When GaTi3C (Pm-3m) ((001) in-plane biaxial strain of +3%) is calculated with DFT (r2SCAN), the theoretical band gap is 0.00 eV.
We ran hybrid DFT (HSE06) on C8H6CrO4 (P-1) and found that its theoretical band gap is 4.13 eV.
We ran hybrid DFT (HSE06) on IrPtNi2Al4 (I4mm) and found that its theoretical band gap is 0.00 eV.
When Bi5InBa2 (I4mm) (-1.2% uniaxial deformation along [110]) is calculated with DFT (PBEsol), the theoretical band gap is 0.00 eV.
We ran hybrid DFT (HSE06) on K3MgZn2P3O12 (C2) and found that its theoretical band gap is 6.14 eV.
When Al6NiTi (C2/m) (C2/m-type order, 50% pairs of dissimilar atoms) is calculated with HSE12s, the theoretical band gap is 0.00 eV.
We ran DFT (r2SCAN) on Cs2PdZnBr6 (I4/mmm) and found that its theoretical band gap is 1.25 eV.
When Ta2LiNaO6 (R3) (R3-type order, 50% pairs of dissimilar atoms) is calculated with HISS, the theoretical band gap is 4.09 eV.
We ran SCAN0 on Zn4SSe2Te (I-42m) (remark: doubtful: the cell isn't fully relaxed) and found that its theoretical band gap is 3.34 eV.
When SnMn2ZnO6 (R3) (antiferromagnetic order between adjacent (0001) planes) is calculated with LC-ωPBE, the theoretical band gap is 7.45 eV.
When Al2Cr3C2 (Cmmm) is calculated with PBEsol+DMFT (remark: not the ground state), the theoretical band gap is 0.00 eV.
We ran hybrid DFT (HSE06) on InZnSbTe (R3m) (in the ZnInAsTe lattice) and found that its theoretical band gap is 1.35 eV.
We ran HSE12s on AlTe2 (P-1) and found that its theoretical band gap is 0.92 eV.
When LaSrAsSe (R3m) is calculated with hybrid DFT (HSE06), the theoretical band gap is 1.41 eV.
When C3H20Cl2N2O5Pt (P-1) (at a pressure of 1 GPa) is calculated with HSE06+D3(BJ), the theoretical band gap is 3.75 eV.
We ran CAM-B3LYP on Li2Nb2Se3S (P3m1) and found that its theoretical band gap is 3.29 eV.
When NbCuO3 (C2/m) (+0.5% uniaxial deformation along [001]) is calculated with AM05, the theoretical band gap is 1.17 eV. In the lab, unstrained NbCuO3 (monoclinic, C2/m) shows a band gap of 2.0 eV.
We ran hybrid DFT (HSE06) on IrRe3 (Pm-3m) ((001) in-plane biaxial strain of +1%) and found that its theoretical band gap is 0.00 eV.
When Si (silicon) (C2/m) is calculated with DFT (PBEsol) (remark: doubtful: the gap is so narrow that the bands may be crossed or inverted), the theoretical band gap is 0.14 eV. In the lab, Si (phase not stated) shows a band gap of 1.1 eV (indirect, bulk).
When PdRuTi6 (Pm-3) is calculated with DFT (r2SCAN), the theoretical band gap is 0.00 eV.
We ran HSE06+D3(BJ) on In3Ga5Se5S3 (P3m1) (+1.5% biaxial strain in the (0001) plane, other dimensions held) and found that its theoretical band gap is 1.40 eV.
We ran r²SCAN+D3(BJ) on Zn2SeO (P-4m2) and found that its theoretical band gap is 1.02 eV.
We ran hybrid DFT (HSE06) on Cu3Au-type Ir3Ti (at a pressure of 2 GPa) and found that its theoretical band gap is 0.00 eV.
When NiCoTi2Si2 (R3m) ((0001) plane strained biaxially by +3%, remaining dimensions unchanged) is calculated with hybrid DFT (HSE06), the theoretical band gap is 0.00 eV.